DFT results

the reaction SiHCl3* → SiCl3* + H* on Si-terminated tetragonal MoSi2(112) precovered with 3.6 (Cp) per nm² (cell cross-section 1.65 nm^2) was studied in rev-vdW-DF2 (remark: the barrier may be too high, as the path starts above the reactants' lowest state; the layer rearranges into a higher form than its reference, and a lower one may exist; the search may have missed a lower arrangement of the layer; the barrier may be too low, as DFT didn't follow the whole path), where its Si-H distance in the transition state (breaking bond) equals 2.27 Å, its magnitude of the transition state's imaginary frequency (rigid slab) equals 152 cm-1, its net Bader charge on the adsorbate in the transition state equals -0.66 e and its zero-point correction to the forward barrier equals -0.13 eV.